First-principles data

ThGe2N4 in I-4, tetragonal by r2SCAN => E_form -0.67 eV atom⁻¹